Calculated properties

[r2SCAN meta-GGA] hexagonal LaZn2 (P6/mmm, hexagonal): Bader volume averaged over La sites = 23.9 Å3, Bader volume averaged over Zn sites = 22.3 Å3